Task: estimate the r2SCAN result for Ti2MnGa (space group P4/mmm).
Answer: electrons per atom (filled shells, Ga 4p) 2.6 and band centre from the Fermi level (filled shells, Ga 4p) -3.17 eV

Q: What does r2SCAN give for ordered BaIn0.5Ga1.5Ge2 (space group P-4m2)?
A: The electrons per atom (filled shells, Ge 4p) is 3.0 and the band centre from the Fermi level (filled shells, Ge 4p) is -3.19 eV.

Q: What does r2SCAN+rVV10 give for BaSrZnGa (space group R3m)?
A: The electrons per atom (filled shells, Ba 5p) is 6.0, the band centre from the Fermi level (filled shells, Ba 5p) is -14.33 eV, the electrons per atom (filled shells, Zn 3d) is 10, the band centre from the Fermi level (filled shells, Zn 3d) is -7.38 eV, the electrons per atom (filled shells, Ga 4s) is 1.7 and the band centre from the Fermi level (filled shells, Ga 4s) is -6.01 eV.

Q: What does r2SCAN give for Ti6As2O (space group C2/m)?
A: The electrons per atom (filled shells, O 2p) is 4.9 and the band centre from the Fermi level (filled shells, O 2p) is -7.51 eV.